First-principles data

r²SCAN+rVV10 predicts that the band of the symmetric C-H stretch of CH2 bonded to C and O (the higher in wavenumber of 2 such; one mode per cell) at the reacting site after the step O-HfCl3* + glycol → O-HfCl2(OCH2CH2OH)* + HCl (earlier: HfCl4 binds at O-H and loses Cl as HCl) on Q³ α-cristobalite SiO2(101) surface (4.9 SiOH nm⁻²) (supercell cross-section 1.6 nm²) (remark: the product may have lower forms) has an average length of the bonds undergoing the stretching vibration of 1.094 angstrom and a Cartesian force constant of the bonded pair projected onto the bond axis of 29.9 eV/Å².